Calculated properties

When thallium lanthanum oxide (TlLaO<sub>3</sub>) (space group Pnma, orthorhombic) is calculated with DFT (PBEsol), the theoretical band gap is 1.06 eV.
We ran r2SCAN meta-GGA on the K-Y-Pt compound KYPt<sub>4</sub> (space group R-3m, rhombohedral) and found that its formation energy is -0.79 eV/atom.
We ran r²SCAN+rVV10 on Al<sub>3</sub>SbTe<sub>2</sub>Se (space group Cmc2<sub>1</sub>, orthorhombic) and found that its density is 4.26 g/cm³, its energy above competing phases is 29 meV/atom and its cohesive energy is 3.63 eV/atom.
When the ordered Ba<sub>0.25</sub>Sr<sub>2.75</sub>Fe<sub>2</sub>O<sub>6</sub> (0 0 1) surface (space group C2/m, monoclinic) is calculated with r2SCAN meta-GGA, the surface energy is 0.73 J/m2.